First-principles data

MnFe3 (I4/mmm) by DFT (r2SCAN) => density of electronic states at ε_F 0.43 per eV per atom